| Crystal | System | Functional | Remark | Net number of unpaired spins (0.6 Å apart) |
|---|---|---|---|---|
| V + Rh system (two neutral atoms in free space) | most stable electronic state found within the spin-unrestricted approach | scalar-relativistic CCSD(T) | less sure, as one determinant describes the pair poorly; unlike r2SCAN's | 2 |